cubic Pd5Se8 [No. 216] by r2SCAN → D(EF) 0.31 per eV per atom
triclinic AuBiS2 [No. 1] by r²SCAN+rVV10 → n(Bi 6s) per atom summed over filled states 2.0, barycentre of the filled part of the Bi 6s band referenced to the valence band edge Ev -10.53 eV, n(Bi 6p) per atom summed over filled states 2.3, n(Au 5d) per atom summed over filled states 9.5, barycentre of the filled part of the Au 5d band referenced to the valence band edge Ev -3.75 eV, n(S 3p) per atom summed over filled states 4.6